First-principles data

## Pd2Au3Zn (P-1)
r2SCAN results
distance between the nearest palladium and zinc atoms: 2.64 angstrom
distance between the nearest gold and zinc atoms: 2.70 angstrom
distance between the nearest palladium and gold atoms: 2.76 angstrom

## YPtCrO6 (P-31c)
r2SCAN results
distance between the nearest chromium and oxygen atoms: 1.88 angstrom
distance between the nearest platinum and oxygen atoms: 1.98 angstrom
distance between the nearest yttrium and oxygen atoms: 2.29 angstrom